- an O vacancy with added 2 H near the interface of amorphous SiO2 on amorphous InGaZnO4 (model 2), 1.3 Å into the amorphous InGaZnO4 from interface 2: r²SCAN (remark: one site in one model; the passivant doesn't stay bonded at the defect; this method missed its lab check) O-H bond length (charge state +4) 0.997 Å, harmonic O-H stretch wavenumber (charge state +4) 3096 cm-1, anharmonic O-H stretch wavenumber (charge state +4) 2708 cm-1, harmonic O-D stretch wavenumber (charge state +4) 2254 cm-1, anharmonic O-D stretch wavenumber (charge state +4) 2054 cm-1
- Ge dangling bond (backed by three Ge) with added OH near the interface of Al2O3 on Ge(001), 0.5 Å deep in Ge, interface 2, bottom Ge(001)/Al2O3 interface: r²SCAN (remark: one site in one model; this method missed its lab check) O-H bond length (charge state 0) 0.992 Å, harmonic O-H stretch wavenumber (charge state 0) 3167 cm-1, anharmonic O-H stretch wavenumber (charge state 0) 2788 cm-1, harmonic O-D stretch wavenumber (charge state 0) 2306 cm-1, anharmonic O-D stretch wavenumber (charge state 0) 2110 cm-1